Formula & Symmetry & System & Method & Result & measured \\
\hline
orthorhombic Al1 F5 Mn1 & Immm, orthorhombic & biaxial ε$_{∥}$ = +1.6%, (100) plane & r²SCAN & largest spin moment on one atom 4.406 μB; energy relative to the unstrained cell 4.468 meV/atom; mean in-plane stress, positive in tension 3.574 GPa & unstrained Al1 F5 Mn1 (phase not stated): ordered moment 4.05 μB (for Mn, 1.2 K) \\
tetragonal Ag1 F4 Sb1 & P4/mmm, tetragonal & - & HSE & theoretical smallest direct gap 3.794 eV & - \\
rhombohedral Al1 Ga2 N5 Sc2 & R3m, rhombohedral & - & MACE-MPA-0 (machine-learned potential) & bulk modulus 215 GPa & - \\
rhombohedral Se5 Sn3 Te1 & R3, rhombohedral & - & rVV10 & highest zone-centre vibration of the computed cell 206.2 cm⁻¹; energy of mixing from SnSe2 and SnTe2 in the P-3m1 structure 15.45 meV/atom & - \\